ScGaAlInN₄ [Pm, #6], Cd(Sc), 1/4 substitution | DFT-r2SCAN | total magnetization of the cell: 1 μ_B | largest on-site spin moment: 0.407 μ_B
MgCd₅STe₅ [P3m1, #156], neutral V(Cd) (site 2 of 5), 36-atom host supercell | DFT-PBEsol (remark: doubtful) | total magnetization of the cell: 0.214 μ_B | largest on-site spin moment: 0.034 μ_B